O_i at the (111) twin boundary in MnP-type NiSi, most stable interstitial site, solute coverage of 1 atom per 1.14 nm² by r²SCAN (remark: not checked against measurements) -> segregation energy from its most stable form, which pushes one Ni off its site into an interstice, in bulk NiSi (negative if bound) -1.97 eV